Q: What does revPBE give for ordered TlGaSe₀.₅Te₁.₅ (Cmmm, #65) (remark: doubtful: it includes the strain energy of another functional's geometry)?
A: The energy relative to the Fmm2 order is -0.234 meV/atom.